Simulation summary

Within rMS-RPBEl, the V-Pd compound VPd (P4/nmm) is found to have a density of states within about 0.4 eV of the Fermi level of 0.965 states/eV per atom. Cd2ZnWO6 (P21/c) was studied in GW (G0W0@PBEsol), where its theoretical widest gap near the Fermi level equals 3.536 eV and its theoretical gap between filled and empty levels equals 3.536 eV. Within r²SCAN+SOC, the (110) surface plane of Ti-W compound TiW$_3$ (Fm-3m) (4.4 Å film) is found to have a density of states within about 0.2 eV of the Fermi level of 1.117 states/eV per atom. Within DFT (PBEsol), the zirconium nitride Zr$_3$N$_2$ (Immm) (remark: without LO-TO splitting) is found to have a highest zone-center phonon frequency of 534 cm⁻¹. Within DFT (PBEsol), the $\mathrm{Tl_{Pd}}^{×}$ defect in thallium palladium bromide Tl$_2$PdBr$_4$ (P4/mmm) (28-atom cell, from the pure elements) (remark: doubtful: it includes the strain energy of another functional's geometry) is found to have a formation energy of -0.49 eV. The $\mathrm{Sc_{Hf}}$ defect in K2PtCl6-type rubidium hexachlorohafnate (1 in 4) was studied in MACE-MPA-0 (machine-learned potential), where its substitution energy equals 0.42 eV. Zn$_8$Te$_3$Se$_5$ (Cm) was studied in rVV10, where its hole mass (harmonic mean over directions) equals 0.475 m_e, its shear modulus (Hill average) equals 14.73 GPa, its Young's modulus (Hill average) equals 37.53 GPa, its highest zone-centre vibration of the computed cell equals 200.7 cm⁻¹, its energy of mixing from ZnTe and ZnSe in the R-3m structure equals 9.048 meV/atom and its Poisson's ratio (Hill average) equals 0.274. the hafnium dioxide(010) surface (C2/m) (11.8 Å film) was studied in DFT-LDA, where its theoretical smallest direct gap equals 3.781 eV. Measurements on bulk HfO2 (phase not stated) find a smallest direct gap of 5.9 eV. The $\mathrm{Sr_{La}}$ defect (site 2 of 2) in lanthanum yttrium scandium oxide La$_2$YScO$_6$ (R3) (1 in 6) was studied in optPBE-vdW (remark: doubtful: it includes the strain energy of another functional's geometry), where its substitution energy equals 3.41 eV. Fe5Sb4 (Imm2) was studied in DFT (PBEsol), where its net magnetic moment equals 0.82 μB per atom. A neutral Sc-on-As antisite (site 2 of 2) in Sc6As3SeS2 (C2/m) (36-atom cell) was studied in r2SCAN meta-GGA, where its density of states within about 0.4 eV of the Fermi level equals 0.500 states/eV per atom. Within r2SCAN meta-GGA, the Y$_3$PS$_2$(11-20) surface (P-3m1) (5.8 Å film) is found to have a mean distance to the nearest neighbour of 2.716 Å, a distance between the film's outermost nuclei of 4.205 Å and a shortest distance between two atoms of 2.647 Å.